crystal  symmetry  case  method  distance from the Pt atom to its nearest neighbour, As (charge +2) [Å]  displacement of the Pt atom from the lattice site (charge +2) [Å]  distance from the Pt atom to its nearest neighbour, As (charge -2) [Å]  displacement of the Pt atom from the lattice site (charge -2) [Å]
luzonite Ga3AlAs4  P-43m  Pt on Al's site, an ordered alloy  r2SCAN  2.42  0.07  2.42  0.01